CuAgSc2S3Te [Cm] / DFT-HSE06 / theoretical E_g: 2.03 eV
Ge4SeTe3 [Pmc21] / rev-vdW-DF2 / theoretical E_g: 0.50 eV
TlSbSeTe [R3m] / MS2 / theoretical E_g: 0.16 eV
PbSi7C3Ge5 [R3m], external pressure of 4 GPa / HSE12 / theoretical E_g: 0.00 eV
V2GaC [P63/mmc] / BEEF-vdW / theoretical E_g: 0.00 eV
KInBa2Br6 [R3] / DFT-HSE06 / theoretical E_g: 4.53 eV
C5OsSe5 [C2/c] / r²SCAN0 / theoretical E_g: 2.51 eV
In2Al2BP5 [Cm], +2.4% biaxial strain in (010), no Poisson relaxation / r²SCAN+D4 / theoretical E_g: 0.99 eV
Rb2NaCoH6 [P-3m1], +3.6% shear deformation between [0001] and [1-100] / DFT-HSE06 / theoretical E_g: 4.18 eV
AgZrP2 [P4/nmm] / SCAN / theoretical E_g: 0.00 eV
Y4PdAu2Zn [R-3m], +2% uniaxial deformation along [11-20] / HISS / theoretical E_g: 0.00 eV
HgSnBi2 [Fm-3m] / DFT-HSE06 / theoretical E_g: 0.00 eV
Mn3Pb3Se5Te [P3m1] / PBEsol+DMFT / theoretical E_g: 0.88 eV
MnRh2In [P4/mmm], +1% biaxial strain in the (001) plane / DFT-PBEsol / theoretical E_g: 0.00 eV
Pd6CuAl2 [Fmmm] / HSE12 / theoretical E_g: 0.00 eV
FeGaZn [Pmmm] / DFT-PBEsol / theoretical E_g: 0.00 eV